DFT results

- LiY3SiSe6S (P63): r2SCAN+rVV10 V/N 22 Å³/atom